Calculations on Y-doped wurtzite GaN with Y on 50% of cation sites (σ = 0, single SQS configuration, Ga24Y24N48) with DFT (LDA) (remark: not checked against measurements) yield a static permittivity perpendicular to c (at fixed strain) of 13.26 and a static permittivity along c (at fixed strain) of 18.20.